[hybrid DFT (HSE06)] Sc3MgAg2 (P4/mmm, no. 123): elastic constant C33 = 72.28 GPa, elastic constant C44 = 55.92 GPa, Poisson's ratio (Hill average) = 0.278, longitudinal speed of sound in a polycrystal = 4.810 km/s, transverse speed of sound in a polycrystal = 2.668 km/s, elastic Debye temperature = 318.9 K
[BEEF-vdW] NbW3S8 (R-3m, no. 166): elastic constant C33 = 20.91 GPa, elastic constant C44 = 4.42 GPa, highest zone-centre vibration of the computed cell = 387.8 cm⁻¹, Poisson's ratio (Hill average) = 0.196
[hybrid DFT (HSE06)] TaNi5 (P-62m, no. 189): elastic constant C33 = 403.5 GPa, elastic constant C44 = 72.49 GPa, Poisson's ratio (Hill average) = 0.353, longitudinal speed of sound in a polycrystal = 5.375 km/s, transverse speed of sound in a polycrystal = 2.563 km/s, elastic Debye temperature = 380.6 K
[HSE06+D3(BJ)] Zr2Sn2PtS10 (P-3m1): elastic constant C33 = 47.34 GPa, elastic constant C44 = 17.04 GPa, Poisson's ratio (Hill average) = 0.221
[HSEsol+SOC] strontium hexafluorogermanate (R-3, no. 148): elastic constant C33 = 26.04 GPa, elastic constant C44 = 15.47 GPa, Poisson's ratio (Hill average) = -0.108, longitudinal speed of sound in a polycrystal = 2.431 km/s, transverse speed of sound in a polycrystal = 1.801 km/s, elastic Debye temperature = 223.2 K
[DFT-PBEsol] Sc4Zr (I4/m, no. 87): elastic constant C33 = 88.45 GPa, elastic constant C44 = 43.02 GPa, Drude plasma energy (mean over directions) = 2.868 eV, Drude plasma energy (in the basal plane) = 2.890 eV, Drude plasma energy (along c) = 2.824 eV, resistivity times mean free path, ρλ (mean over directions) = 14.81 10⁻¹⁶ Ω m²
[DFT-PBEsol] La3Ag2Al (P-3m1, no. 164): elastic constant C33 = 93.26 GPa, elastic constant C44 = 14.86 GPa, Drude plasma energy (mean over directions) = 3.085 eV, Drude plasma energy (in the basal plane) = 3.041 eV, Drude plasma energy (along c) = 3.173 eV, resistivity times mean free path, ρλ (mean over directions) = 17.39 10⁻¹⁶ Ω m²
[DFT-PBEsol] Sr3CaZn2 (P4/mmm, no. 123): elastic constant C33 = 35.92 GPa, elastic constant C44 = 16.53 GPa, Drude plasma energy (mean over directions) = 2.966 eV, Drude plasma energy (in the basal plane) = 3.217 eV, Drude plasma energy (along c) = 2.387 eV, resistivity times mean free path, ρλ (mean over directions) = 24.72 10⁻¹⁶ Ω m²
[DFT-PBEsol] La3Sb2S (P-3m1): elastic constant C33 = 90.38 GPa, elastic constant C44 = 55.88 GPa, Drude plasma energy (mean over directions) = 2.833 eV, Drude plasma energy (in the basal plane) = 3.056 eV, Drude plasma energy (along c) = 2.325 eV, resistivity times mean free path, ρλ (mean over directions) = 31.34 10⁻¹⁶ Ω m²
[hybrid DFT (HSE06)] Zr2CuAs4 (P-4m2, no. 115): elastic constant C33 = 135.7 GPa, elastic constant C44 = 66.31 GPa, Poisson's ratio (Hill average) = 0.261, longitudinal speed of sound in a polycrystal = 5.314 km/s, transverse speed of sound in a polycrystal = 3.021 km/s, elastic Debye temperature = 378.5 K
[DFT-PBEsol] YZrNi4Al2 (P-6m2, no. 187): elastic constant C33 = 175.3 GPa, elastic constant C44 = 48.99 GPa, Poisson's ratio (Hill average) = 0.317, longitudinal speed of sound in a polycrystal = 5.559 km/s, transverse speed of sound in a polycrystal = 2.879 km/s, elastic Debye temperature = 388.2 K
[vdW-DF-cx] CuHf2Bi3 (P-4m2, no. 115): elastic constant C33 = 152.3 GPa, elastic constant C44 = 36.20 GPa, Poisson's ratio (Hill average) = 0.323, longitudinal speed of sound in a polycrystal = 3.362 km/s, transverse speed of sound in a polycrystal = 1.719 km/s, elastic Debye temperature = 200.6 K